Calculated properties

CH3N(CH3)CCH(ads) on NiAl(110) with Al/Ni termination; r²SCAN+rVV10//rev-vdW-DF2 (remark: the same calculation in rev-vdW-DF2 missed its lab check on binding energies); Gibbs free energy change on adsorption (harmonic) at 200 °C and 10 Pa -1.34 eV; Gibbs free energy change on adsorption (harmonic) at 300 °C and 10 Pa -1.06 eV; Gibbs free energy change on adsorption (harmonic) at 400 °C and 10 Pa -0.78 eV
Si0.5Ge0.5(100)-(2×1), with one H on each dimer atom versus amorphous SiO2 with 4.1 OH per nm², initial uptake of SiHCl3 with no inhibitor, precursor partial pressure 10 Pa; transition-state theory on HSE06-D3(BJ)//r²SCAN+rVV10 (no better than guessing on published processes) (remark: r2SCAN+rVV10 missed its lab check on sticking probabilities; first steps on ideal surfaces, not a film's selectivity; one patch of a glass that a learned potential made; the limits are for a further step that takes 1 s or no time; the slab has a lower form; this approach missed its lab check on selectivity; uptake on H-terminated SiGe may be too high); log10[r_uptake(H-terminated SiGe)/r_uptake(SiO2)] at 400 °C (lower bound) -6.3; log10[r_uptake(H-terminated SiGe)/r_uptake(SiO2)] at 500 °C (lower bound) -5.2; log10[r_uptake(H-terminated SiGe)/r_uptake(SiO2)] at 600 °C (lower bound) -4.4; upper limit of log10 S at 400 °C (S = uptake rate on H-terminated SiGe divided by that on SiO2) -4.1; upper limit of log10 S at 500 °C (S = uptake rate on H-terminated SiGe divided by that on SiO2) -3.3; upper limit of log10 S at 600 °C (S = uptake rate on H-terminated SiGe divided by that on SiO2) -2.6
bare AlN(10-10), band of the Al-O stretch of O bonded to Al and Mo (mixed with the Mo-O stretch of O bonded to Al and Mo; motion of the slab's own bonds; one mode per cell) at the reacting site after the step MoO2Cl2 → MoO2Cl* + Cl*, simulation cell of 0.9 nm²; rev-vdW-DF2 (remark: the product may have lower forms); harmonic frequency ω 647 cm⁻¹
antipolar o-HfO2 (100) film (Pbca, freestanding, 6 cation layers thick), Miller indices refer to a 10.0 × 5.2 × 5.0 Å cell, 1×2 supercell, clean surfaces; one-shot HSE06 on r²SCAN+rVV10 orbitals and geometries (remark: not checked against measurements; the k-mesh can miss a band edge); χ (bulk CBM, two-surface average) 2.54 eV
InGaZnO4 [P2/m], (V_Ga–Mg_Zn) defect complex, Ga and Zn ordered in rows, charge -3, atom: Mg with 5 O at 1.96 to 2.06 Å, part of the defect; r²SCAN ΔSCF (remark: such values missed their lab check, which had only other elements; the frozen core may make Mg's shifts 10 to 20% too large); Mg 2p BE shift referenced to the magnesium-on-zinc defect with charge 0 -1.38 eV; initial-state term of ΔEB(Mg 2p) (reference: Mg on the Zn site, defect charge 0) -1.38 eV; Mg 2p XPS shift due to final-state effects (referenced to magnesium substituting for zinc in the 0 charge state) 0.00 eV
the gas-phase reaction WCl5 + Si(NH2)4 → W(NH2)Cl4 + SiCl(NH2)3, second reactant: a molecular model of an amino group; surface modeled: silicon nitride; PBE0-D3(BJ)//ωB97X-D3(BJ) (remark: not checked against measurements; another of the model's groups binds in the highest saddle, which may lie too low; strong spin-orbit coupling is left out); enthalpy of activation at 298 K (doublet pathway, from separated reactants) -27.0 kJ/mol
a-Ga-Zn-O (cation ratio Ga:Zn = 2:1), 13 non-hydroxyl O atoms (those within 4 Å of the defect) at interstitial H (charge -1; as a hydroxyl; nearest metals Ga at 2.5 Å, Ga at 2.5 Å, Zn at 2.9 Å, Ga at 3.0 Å and Ga at 3.2 Å); r²SCAN (remark: not checked against measurements; a learned potential made the glass; metals trap two of the electrons, and in HSE06 such forms are almost never as stable as charge +1; includes a lasting rearrangement of the glass; without the cell's charged background, about 0.2 eV higher per unit of positive charge); average initial-state O 1s core-level binding energy shift relative to the same atoms in the defect-free structure -0.13 eV
gaseous TaOBr⁻, doublet, anion of: bromooxotantalum; PBE0-D3(BJ)//ωB97X-D3(BJ); electronic energy of the quartet relative to the doublet 0.13 eV